Task: estimate the G₀W₀@r²SCAN result for MgCd2S3 (Cmc21).
Answer: calculated electronic energy gap E_g in the G0W0 approximation 3.44 eV

Task: estimate the G₀W₀@r²SCAN result for rhombohedral Lu2SSe2 (R-3m).
Answer: calculated electronic energy gap E_g in the G0W0 approximation 2.72 eV

Task: estimate the G₀W₀@r²SCAN result for rhombohedral AlAsO3 (R-3).
Answer: calculated electronic energy gap E_g in the G0W0 approximation 6.49 eV

Q: What does G₀W₀@r²SCAN give for tetragonal Ba2HfO4 (I4/mmm)?
A: The calculated electronic energy gap E_g in the G0W0 approximation is 5.33 eV.